Simulation summary

r2SCAN gives HfTiO4 (hafnium titanium oxide) (Pmmm) (-1.2% [100] uniaxial strain) a d_max from Ti to its first coordination shell of 2.051 Å and an avg. transverse strain ε_T of 0.389 %.
PBEsol gives Ti3VSi8 (titanium vanadium silicide) (C222) (+2% biaxial strain parallel to (001)) a d_max from Ti to its first coordination shell of 2.808 Å and a strain perpendicular to the (001) plane of -0.665 %.
r2SCAN predicts that TiTaNbN3 (titanium tantalum niobium nitride) (Imm2) has a d_max from Ti to its first coordination shell of 2.180 Å.
PBE predicts that TiTa (Cmmm) (-0.5% biaxial strain in the (010) plane) has a d_max from Ti to its first coordination shell of 2.849 Å and a strain perpendicular to the (010) plane of 0.556 %.
r2SCAN predicts that Pb3HfTi2O9 (Cmmm) has a d_max from Ti to its first coordination shell of 2.013 Å.
PBEsol gives Ti7IrSi8 (titanium iridium silicide) (Pm) (+1% biaxial strain parallel to (001)) a d_max from Ti to its first coordination shell of 2.732 Å and a strain perpendicular to the (001) plane of -0.998 %.
PBE predicts that Ti2HfCN2 (Immm) (at a pressure of 12 GPa) has a d_max from Ti to its first coordination shell of 2.185 Å and a relative change in volume ΔV/V_0 of -4.187 %.
PBE+D3(BJ) gives WTiMo2Te8 (tungsten titanium molybdenum telluride) (Pm) (+1.5% biaxial strain parallel to (010)) a d_max from Ti to its first coordination shell of 2.960 Å and a strain perpendicular to the (010) plane of -1.070 %.
PBE+D3(BJ) predicts that TiF2Br2 (Cmmm) (+1.6% biaxial strain parallel to (010)) has a d_max from Ti to its first coordination shell of 1.987 Å and a strain perpendicular to the (010) plane of -0.356 %.
PBE predicts that TiVO4 (titanium vanadium oxide) (Pmmm) has a d_max from Ti to its first coordination shell of 2.010 Å.
PBE gives ZrTiO4 (Pmn21) (-1.5% biaxial strain in the (001) plane) a d_max from Ti to its first coordination shell of 2.029 Å and a strain perpendicular to the (001) plane of 1.824 %.
PBE predicts that the Zr-Ti-Zn-Sn compound ZrTi2Zn2Sn2 (Fmmm) (-2% biaxial strain parallel to (010)) has a d_max from Ti to its first coordination shell of 2.843 Å and a strain perpendicular to the (010) plane of 0.930 %.
PBEsol predicts that CrTi2HfN4 (chromium titanium hafnium nitride) (Pmmm) has a d_max from Ti to its first coordination shell of 2.185 Å.
PBE predicts that Pb2HfTiS6 (lead hafnium titanium sulfide) (Pmm2) has a d_max from Ti to its first coordination shell of 2.487 Å.
PBEsol predicts that the Nb-Ti-Re compound Nb2TiRe (P2/m) (-1.2% biaxial strain parallel to (001)) has a d_max from Ti to its first coordination shell of 3.216 Å and a strain perpendicular to the (001) plane of 1.361 %.
PBE predicts that Hf3TiO8 (hafnium titanium oxide) (P2/m) (-0.5% biaxial strain parallel to (100)) has a d_max from Ti to its first coordination shell of 2.024 Å and a strain perpendicular to the (100) plane of 0.605 %.
r2SCAN predicts that ZrTi3Si3Ge (Pm) (+3.6% biaxial strain parallel to (001)) has a d_max from Ti to its first coordination shell of 2.978 Å and a strain perpendicular to the (001) plane of -2.854 %.
PBE gives HfTiSi2 (P21/m) (-0.8% uniaxial strain along [100]) a d_max from Ti to its first coordination shell of 2.833 Å and an avg. transverse strain ε_T of 0.184 %.
PBE gives CaTi2O4 (calcium titanium oxide) (Cmcm) a d_max from Ti to its first coordination shell of 2.125 Å.
r2SCAN predicts that TiNbMoSi6 (titanium niobium molybdenum silicide) (P2) (+2.25% biaxial strain parallel to (001)) has a d_max from Ti to its first coordination shell of 2.866 Å and a strain perpendicular to the (001) plane of -0.852 %.
PBEsol gives HfTi3O8 (hafnium titanium oxide) (C2/m) (-1% biaxial strain parallel to (100)) a d_max from Ti to its first coordination shell of 2.016 Å and a strain perpendicular to the (100) plane of 1.293 %.
r2SCAN gives Ba2TiSnO6 (barium titanium tin oxide) (Pmm2) a d_max from Ti to its first coordination shell of 2.039 Å.
PBEsol gives TiO2-II (Pbcn) (+1% biaxial strain parallel to (010)) a d_max from Ti to its first coordination shell of 2.081 Å and a strain perpendicular to the (010) plane of -0.996 %.
PBEsol gives Nb2TiVO8 (niobium titanium vanadium oxide) (Pmmm) (+3% biaxial strain parallel to (001)) a d_max from Ti to its first coordination shell of 2.047 Å and a strain perpendicular to the (001) plane of -1.386 %.
PBEsol gives ZrTi2CrC4 (zirconium titanium chromium carbide) (C2/m) (-0.5% biaxial strain parallel to (001)) a d_max from Ti to its first coordination shell of 2.221 Å and a strain perpendicular to the (001) plane of 0.301 %.
LDA predicts that TiMo (Cmmm) (+2% uniaxial strain along [001]) has a d_max from Ti to its first coordination shell of 3.129 Å and an avg. transverse strain ε_T of -0.722 %.
PBEsol gives TaTiSi2 (Cmmm) (-1% biaxial strain in the (001) plane) a d_max from Ti to its first coordination shell of 2.888 Å and a strain perpendicular to the (001) plane of 1.010 %.
PBE gives the Ti-Ta-Co-Al compound TiTaCoAl (Pmmm) a d_max from Ti to its first coordination shell of 2.876 Å.
PBEsol predicts that the Ti-Ta-W-Co compound TiTaW2Co12 (Amm2) (-1.5% biaxial strain parallel to (001)) has a d_max from Ti to its first coordination shell of 2.553 Å and a strain perpendicular to the (001) plane of 0.993 %.
PBE gives Ti2NbN3 (titanium niobium nitride) (Immm) (-0.75% [100] uniaxial strain) a d_max from Ti to its first coordination shell of 2.159 Å and an avg. transverse strain ε_T of 0.214 %.
r2SCAN gives Ti2V2Si3Ge (Pm) (-2.4% [100] uniaxial strain) a d_max from Ti to its first coordination shell of 2.782 Å and an avg. transverse strain ε_T of 0.643 %.
PBE gives PbTiO3 (lead titanium oxide) (Amm2) (-2% biaxial strain parallel to (001)) a d_max from Ti to its first coordination shell of 1.949 Å and a strain perpendicular to the (001) plane of 1.557 %.